[vdW-DF-C09] Ni3Ag2PtCu9 (Cm) (remark: doubtful: the smearing may have much effect on the result): net magnetic moment μ = 0.00 Bohr magnetons per atom
[hybrid DFT (HSE06)] tetragonal MoW6Al (P4/mmm) (remark: doubtful: it includes the strain energy of another functional's geometry): E_f = 0.07 eV atom⁻¹